LiCo2 in P63/mmc
functional: DFT (PBEsol)
formation energy: 0.21 eV/atom

Li2CdSiO4 in Pmm2
functional: DFT (PBEsol)
formation energy: -1.99 eV/atom

Sn6Ge3Si5 in Cm
functional: r²SCAN+rVV10
remark: doubtful: it includes the strain energy of another functional's geometry
formation energy: 0.12 eV/atom

rock-salt LaAs in Fm-3m
functional: PET-OMAD-S (machine-learned potential)
formation energy: -1.39 eV/atom
experiment: formation enthalpy -73 kcal/mol (NaCl structure)

TiSnSi8C10 in Pm
functional: MACE-MPA-0+D3(BJ) (machine-learned potential)
formation energy: -0.14 eV/atom

ordered Cs0.5K0.5PbBr3 in Amm2
functional: DFT (PBE)
remark: doubtful: it includes the strain energy of another functional's geometry
formation energy: -1.37 eV/atom

TiSSe in P63mc
functional: PBE+D3(BJ)
formation energy: -1.27 eV/atom

Mg3ZnCd2S3Se3 in P31m
functional: PBEsol+D3(BJ)
remark: doubtful: it includes the strain energy of another functional's geometry
formation energy: -0.99 eV/atom

LaY3O4I4 in I4mm
functional: MACE-MPA-0+D3(BJ) (machine-learned potential)
formation energy: -3.04 eV/atom

theta-Al2O3
functional: SevenNet-0 (machine-learned potential)
formation energy: -3.04 eV/atom
experiment: Al2O3 (phase not stated): formation enthalpy -1670 kJ/mol (298 K)

Sb2Se2Te in R3m, freestanding sheet, layer count 1
functional: PET-OMAD-S+D3(BJ) (machine-learned potential)
formation energy: -0.09 eV/atom

PtInGa in F-43m
functional: DFT (PBE)
remark: doubtful: it includes the strain energy of another functional's geometry
formation energy: -0.47 eV/atom

GeSi2N4 in P21/m
functional: PET-MAD-S 1.6+D3(BJ) (machine-learned potential)
formation energy: -0.99 eV/atom

AgAlSeS in I212121
functional: DFT (LDA)
formation energy: -0.73 eV/atom

ordered W0.5Mo0.5Se2, freestanding sheet
functional: DFT (PBEsol)
formation energy: -0.53 eV/atom

zinc-blende BP
functional: DFT (PBE)
formation energy: -0.43 eV/atom
experiment: formation enthalpy -29 kcal/mol, or -0.629 eV/atom (cubic, 295 K, from violet phosphorus)